First-principles data

formula & case & functional & remark & Al-Cl bond length (min) [Å] & largest bond length d(Al–Cl) [Å] & length of the shortest bond from aluminum to surface copper [Å] & maximum bond length r_max(Al–Cu_surf) [Å] & z − z(top heavy atom of the adsorbate-free surface) [Å] \\
\hline
pristine copper (111) substrate & Al atom (in AlCl2; bonded to 2 Cl, and to 3 Cu of the surface) of the adsorbed product of the step AlCl3 → AlCl2* + Cl*, surface coverage 1.14 nm⁻² & r2SCAN+rVV10 & the product may have lower forms & 2.10 & 2.18 & 2.42 & 2.86 & 2.0 \\